We ran HSE on Na2GeN2 (space group I4/mmm) ((100)-plane biaxial strain: +1.5%) and found that its cell volume per atom is 16.9 Å3/atom.